At the PBEsol level, Au8O3S (#111) (ε_biax = -0.8% in the (001) plane) shows a strain normal to the (001) plane of 1.476 %.

At the PBE level, AlB2-type NbB2 (under 2.5 GPa) shows a density of states within about 0.2 eV of the Fermi level of 0.341 states/eV per atom, a mean Fermi velocity of 8.196 10⁵ m/s, a Drude plasma energy (mean over directions) of 8.457 eV, a Drude plasma energy (in the basal plane) of 8.349 eV, a Drude plasma energy (along c) of 8.671 eV and a resistivity times mean free path, ρλ (mean over directions) of 6.033 10⁻¹⁶ Ω m².

When Ga2O3 (C2/m) is measured, the formation enthalpy is -1080 kJ/mol (298 K). According to PBE, α-Ga2O3 has an energy of formation of -1.8 eV per atom.

According to PBE, auricupride (AuCu3) (under 12 GPa) has a density of states within about 0.2 eV of the Fermi level of 0.236 states/eV per atom.

According to HSE06@PBE, ReNa2Cl6 (#148) (lattice fixed to that of ReAg2Cl6) has a calculated band gap of 2.7 eV.

At the vdW-DF2 level, TaWMo2Se8 (P3m1) (remark: doubtful: it includes the strain energy of another functional's geometry) shows an energy of formation of -0.4 eV per atom.

According to PBEsol, CSi2N4 (P21/m) (remark: doubtful) has a mean electron mass of 0.70 electron masses.

According to GFN1-xTB (tight binding), Mo4Se7Te (#8) (ε_[001] = +2%, uniaxial) has a mean electron mass of 0.83 electron masses.

At the revPBE level, WNi3GeSi3 (Pm) shows a density of states within about 0.2 eV of the Fermi level of 0.403 states/eV per atom.

At the PBEsol level, InBN2 (#156) shows a mean electron mass of 0.18 electron masses.

According to PBE, BaZrNi10 (P6/mmm) (+2% biaxial strain in the (0001) plane, other dimensions held) has a net moment of 0.3 μB per atom.

At the PET-OMat-S (machine-learned potential) level, GdPtHgZn (F-43m) shows a volume of 21 Å³ per atom.